Calculations on As on Si's site with added H near the interface of SiO2 on Si0.75Ge0.25(001) strained to Si (within Si0.75Ge0.25, 3.5 Å from interface no. 1) with r²SCAN (remark: one site in one model; shallow levels aren't counted; the passivant doesn't stay bonded at the defect; its depth differs with its charge) yield a stable charge across the gap of Si0.75Ge0.25 of 0.00 e.